Calculated properties

Calculations on HfTa5C6 [C2/m] with PBEsol (remark: doubtful: it includes the strain energy of another functional's geometry) yield a formation energy of -0.74 eV atom⁻¹.

With PET-OMat-S (machine-learned potential), we obtain for Ga3ScC3 [P-6m2] a formation energy of 0.60 eV atom⁻¹.

With WC, we obtain for MoW2N3 [Amm2] (remark: doubtful: it includes the strain energy of another functional's geometry) a formation energy of -0.55 eV atom⁻¹.

Calculations on Mg4ZrTiO8 [C2/m] with SevenNet-l3i5 (machine-learned potential) yield a formation energy of -2.88 eV atom⁻¹.